Computed values

trigonal Hf2NbTe6 [P-31c, #163]
functional: HSE06+D3(BJ)
remark: doubtful: it includes the strain energy of another functional's geometry
energy of formation: -0.76 eV/atom

trigonal Ag2CoCuIn2 [P3m1, #156]
functional: DFT (PBEsol)
net moment: 0.13 μB/atom